{"formula": "Si–N scission reaction between F⁻ and a water-solvated silicon nitride cluster (SiF3-N(SiH3)2)", "case": "2 further explicit waters, etchant at 1 mol/L, associative path", "xc": "DLPNO-CCSD(T)/CBS//B3LYP-D4 plus ωB97M-V/SMD solvation", "remark": "this method missed its lab check; no saddle was found, so a constrained structure stands in for it", "Gibbs free energy of the first transition state (Si-F bond formation) relative to the separated reactants at 25 °C [kJ/mol]": 34.7}
{"formula": "the aqueous oxidation of the Si-Si bond of Si(OH)-Si at a corner of a ten-atom cage cut from silicon and capped with H, as on a (111) face (a cluster model of silicon) by H2SO5", "case": "3 further explicit waters, etchant at 1 mol/L, its parts already together, multistep oxidation", "xc": "PBE0-D3(BJ)/SMD//B3LYP-D4", "remark": "this method missed its lab check; in ωB97M-V/SMD it lies below a neighboring minimum, so is no barrier from that side", "ΔG_TS1 vs. isolated reactants (Si–O bond making plus 2 H transfers, T = 25 °C) [kJ/mol]": 78.3}
{"formula": "Si–N scission reaction between F⁻ and a water-solvated silicon nitride cluster (SiF3-NHSiF3)", "case": "3 further explicit waters, etchant at 1 mol/L, associative path", "xc": "LC-ωPBE-D3(BJ)/SMD//B3LYP-D4", "remark": "this method missed its lab check", "Gibbs free energy of the first transition state (Si-F bond formation) relative to the separated reactants at 25 °C [kJ/mol]": 20.1, "G(first intermediate, adduct) − G(separated reactants) at 25 °C [kJ/mol]": -48.1, "ΔG(separated reactants → transition state 2) for forming the Si–O bond at 25 °C [kJ/mol]": -23.3, "Gibbs free energy of the second intermediate (adduct) relative to the separated reactants at 25 °C [kJ/mol]": -33.5, "free energy at 25 °C of the third activated complex (3 hydrogen transfers) with the separated reactants taken as zero [kJ/mol]": 4.5, "Gibbs free energy change for forming the third intermediate (adduct) from the isolated reactants at 25 °C [kJ/mol]": -43.4}
{"formula": "peroxyacetic acid/HF oxidation of the Si-H bond in the SiGe cluster model SiH2(GeH3)-H, in water", "case": "3 further explicit waters, etchant at 1 mol/L, its parts already together, multistep oxidation", "xc": "ωB97M-V/SMD//B3LYP-D4", "remark": "this method missed its lab check; no saddle was found, so a constrained structure stands in for it; in ωB97M-V/SMD it lies below a neighboring minimum, so is no barrier from that side", "Gibbs free energy of the first transition state (Si-O bond formation and H transfer) relative to the separated reactants at 25 °C [kJ/mol]": 101.3}